Compound  System  Functional  Remark  Result
ruthenium (0001) surface with an ordered (2×2) oxygen adlayer in hcp hollows at 1/4 monolayer coverage  reaction HfCp(NMe2)3 → C11H22HfN3* + H* (by C-H scission, on the surface's metal atoms; HfCp(NMe2)3 = (cyclopentadienyl)tris(dimethylamido)hafnium), 10 Pa gas pressure, 1.01 nm² cell  transition-state theory on optB88-vdW//r2SCAN+rVV10  r2SCAN+rVV10 missed its lab check on sticking probabilities; crowded by its periodic images; with estimated vibrations  log10 of the reverse rate constant in s⁻¹ at 250 °C 10.7; lg of the reactive collision probability at the surface at 250 °C 0.0
clean tungsten (110) surface  reaction [C2H6N]* + MoO2Br2 → Br* + [C2H6N]MoO2Br* at a full inhibitor layer of bis(dimethylamino)dimethylsilane (bound by SiMe2(NMe2)2 → SiC4H12N* + C2H6N*; 1.3 per nm²), 10 Pa gas pressure, 1.48 nm² cell  transition-state theory on r2SCAN+rVV10  not checked against measurements; with estimated vibrations  log10 of the reverse rate constant in s⁻¹ at 400 °C 6.6; lg of the reactive collision probability at the surface at 400 °C 0.0
bare Cu(111)  reaction Hf(OiPr)4 → C12H27HfO4* + H* (by C-H scission; Hf(OiPr)4 = tetraisopropoxohafnium) at a full inhibitor layer of acetic acid (bound by AcOH → C2H3O2* + ½ H2; 6.7 per nm²), 1.48 nm² cell, gas at 10 Pa  transition-state theory on rev-vdW-DF2//r2SCAN+rVV10  not checked against measurements; a product has no bond to the surface, and might desorb; the inhibitors move aside, over an unknown barrier; with estimated vibrations  log10 of the reverse rate constant in s⁻¹ at 250 °C 4.1
a-Al2O3 with a surface OH coverage of 7.2 per nm²  reaction O-H* + MoO2Cl2 → O-MoO2Cl* + HCl at a full inhibitor layer of pinacolborane (bound by HBpin + H* → BC6H12O2* + H2; 2.7 per nm²), less one molecule per cell,, 10 Pa gas pressure, 1.11 nm² cell  transition-state theory on rev-vdW-DF2//r2SCAN+rVV10  not checked against measurements; one patch of a glass that a learned potential made; other bonds change too; the slab has a lower form; with estimated vibrations  log10 of the reverse rate constant in s⁻¹ at 400 °C 5.3; EA (Arrhenius) for volatile product desorption at 400 °C 0.70 eV; log10 k_des (k_des in s⁻¹) for the gaseous product at 400 °C 10.9
clean TiN (100) facet  reaction RuO4 → RuO3* + O* at a full inhibitor layer of diethyl sulfide (bound by Et2S → C2H5S* + C2H5*; 2.2 per nm²), 10 Pa gas pressure, 1.78 nm² cell  transition-state theory on r2SCAN+rVV10  not checked against measurements; an unconfirmed saddle; other bonds change too; with estimated vibrations  log10 of the reverse rate constant in s⁻¹ at 250 °C 5.2; lg of the reactive collision probability at the surface at 250 °C 0.0
OH-covered wurtzite CoO(0001) (5.7 bridging OH/nm²) as a model for the native oxide on Co  reaction MoCl5 → MoCl4* + Cl* at a full inhibitor layer of 3-hexyne (bound by hexyne + H* → C6H11*; 2.8 per nm²), 10 Pa gas pressure, 1.40 nm² cell  transition-state theory on optB88-vdW//r2SCAN+rVV10  not checked against measurements; from a constrained structure, not a true saddle; its electronic state is in doubt; this method nearly closes the oxide's gap; with estimated vibrations  log10 of the reverse rate constant in s⁻¹ at 400 °C 4.7
clean molybdenum (110) surface  reaction Ru(acac)2(CO)2 → Ru(acac)(CO)2* + acac* (Ru(acac)2(CO)2 = bis(acetylacetonato)dicarbonylruthenium), 10 Pa gas pressure, 1.54 nm² cell  transition-state theory on optB88-vdW//r2SCAN+rVV10  r2SCAN+rVV10 missed its lab check on sticking probabilities; a higher saddle may lie on the way; a lower path may exist; a structure isn't fully relaxed; an unconfirmed saddle; the saddle may be that of another motion; with estimated vibrations  log10 of the reverse rate constant in s⁻¹ at 250 °C 4.0; lg of the reactive collision probability at the surface at 250 °C 0.0
(-111) facet of monoclinic HfO2 bearing 2.3 terminal and 2.3 bridging hydroxyl (OH) groups per square nanometer  reaction [C4H9S]* + HfCl4 → Cl* + [C4H9S]HfCl3* at a full inhibitor layer of butanethiol (bound by BuSH + OH* → C4H9S* + H2O; 3.8 per nm²), 10 Pa gas pressure, 1.31 nm² cell  transition-state theory on rev-vdW-DF2//r2SCAN+rVV10  not checked against measurements; from a constrained structure, not a true saddle; in the adsorbed product the ligand only bridges to the surface; the top may be a constrained point on the way into the layer; the top of the way in, as none of the reaction's own was located; with estimated vibrations  log10 of the reverse rate constant in s⁻¹ at 250 °C 1.9
amorphous MoO3 surface bearing 4.1 OH groups per square nanometer, a model of the native oxide on Mo metal  reaction [C2H5O]* + MoO2Cl2 → Cl* + [C2H5O]MoO2Cl at a full inhibitor layer of ethanol (bound by EtOH + OH* → C2H5O* + H2O; 3.4 per nm²), less one molecule per cell,, 10 Pa gas pressure, 1.46 nm² cell  transition-state theory on r2SCAN+rVV10  not checked against measurements; from a constrained structure, not a true saddle; in the adsorbed product the ligand only bridges to the surface; one patch of a glass that a learned potential made; the constraint may raise the top; the products lie above the transition state; with estimated vibrations  log10 of the reverse rate constant in s⁻¹ at 400 °C 10.9
amorphous Si3N4, surface groups: 4.3 NH2/nm² + 4.3 NH/nm²  reaction [C2H4S2]H* + Ru(EtCp)2 → [C2H4S2]Ru(EtCp)* + EtCpH (Ru(EtCp)2 = bis(ethylcyclopentadienyl)ruthenium) at a full inhibitor layer of 1,2-ethanedithiol (bound by ethanedithiol + NH2* → C2H5S2* + NH3; 3.4 per nm²), 10 Pa gas pressure, 1.16 nm² cell  transition-state theory on HSE06-D3(BJ)//r2SCAN+rVV10  not checked against measurements; its edge-sharing tetrahedra may be unusually reactive; one patch of a glass that a learned potential made; the reference layer relaxed to a lower form; the slab has a lower form; with estimated vibrations  log10 of the reverse rate constant in s⁻¹ at 250 °C 4.6; lg of the reactive collision probability at the surface at 250 °C -14.9
clean platinum (111) surface  reaction MoCl5 → MoCl4* + Cl* at a full inhibitor layer of butanal (bound by butanal → C4H7O* + ½ H2; 5.4 per nm²), 10 Pa gas pressure, 1.67 nm² cell  transition-state theory on optB88-vdW//r2SCAN+rVV10  not checked against measurements; a product has no bond to the surface, and might desorb; the inhibitors move aside, over an unknown barrier; the reference layer relaxed to a lower form; with estimated vibrations  log10 of the reverse rate constant in s⁻¹ at 400 °C 4.7
bare C54-TiSi2(001)  reaction [C2H5O]* + MoCl5 → Cl* + [C2H5O]MoCl4 at a full inhibitor layer of ethanol (bound by EtOH → C2H5O* + H*; 5.1 per nm²), 1.57 nm² cell, gas at 10 Pa  transition-state theory on r2SCAN+rVV10  not checked against measurements; an unconfirmed saddle; the slab has a lower form; with estimated vibrations  log10 of the reverse rate constant in s⁻¹ at 400 °C 6.5; lg of the reactive collision probability at the surface at 400 °C -2.0
hydroxylated monoclinic ZrO2(-111), with 4.5 bridging OH per nm², carrying the product of O-H* + MoOF4 → O-MoOF3* + HF  reaction MoOF3* + H2 → MoHOF2* + HF, 1.33 nm² cell, gas at 10 Pa  transition-state theory on r2SCAN+rVV10  not checked against measurements; the saddle may be that of another motion  log10 of the reverse rate constant in s⁻¹ at 250 °C 11.1; lg of the reactive collision probability at the surface at 250 °C -15.5